## CaW₆O₁₂ (space group #148)
r2SCAN meta-GGA results
heat of formation: -2.2 eV per atom

## A15 Zr₃Au (space group #223)
r2SCAN meta-GGA results
computed Eg: 0.0 eV
measured: band gap = 0 eV (a metal, no gap)